HSE06 on r2SCAN geometries gives InGaZnO$_{4}$:Se (R3m, 6.25% substitution on the O site, [Se] = 3.1×10²¹ cm⁻³) (crystal with Ga and Zn in separate layers, periodic array of neutral dopants, site beside 1 Ga and 3 Zn, at the undoped r2SCAN lattice, site symmetry 3m, no spin-orbit coupling) (remark: not checked against measurements; another form is close in energy, and other methods may prefer it; the valence band edge is ill-defined) a calculated mean energy of the lowest Se p level in the gap (above the valence band edge) of 0.340 eV, a calculated bottom of the lowest Se p level in the gap (above the valence band edge) of 0.060 eV, a calculated top of the lowest Se p level in the gap (above the valence band edge) of 0.54 eV, a filling of the lowest Se p level in the gap of 100 % and a share on Se of the lowest Se p level in the gap of 34 %.